Relaxed structures from a DFT study of the gas-phase ligand exchange Al(CH3)2Cl + SiF4 → Al(CH3)ClF + SiF3CH3

They can include metastable forms and fragments. Learned potentials proposed many of the starting structures.

A free molecule (1 Al, 1 C, 1 Cl, 1 F and 3 H atoms, singlet), relaxed in ωB97X-D3(BJ):
7
pbc="F F F"
Al -0.734 0.069 -0.659
C 0.767 -0.085 0.537
H 0.886 0.839 1.128
H 1.708 -0.276 -0.002
H 0.605 -0.904 1.256
Cl -2.667 0.445 0.033
F -0.566 -0.088 -2.293

The products' complex (1 Al, 2 C, 1 Cl, 4 F, 6 H and 1 Si atoms, singlet), relaxed in ωB97X-D3(BJ):
15
pbc="F F F"
Al 1.066 -0.481 0.779
C 1.079 -2.042 1.908
H 0.626 -2.912 1.406
H 2.11 -2.319 2.184
H 0.53 -1.861 2.846
C -0.493 1.86 -1.597
H 0.481 1.49 -1.946
H -1.02 2.354 -2.428
H -0.324 2.593 -0.794
Cl 1.542 1.437 1.535
F -2.944 0.907 -0.521
Si -1.494 0.478 -0.975
F -0.874 -0.154 0.414
F 1.352 -0.596 -0.868
F -1.638 -0.754 -1.943
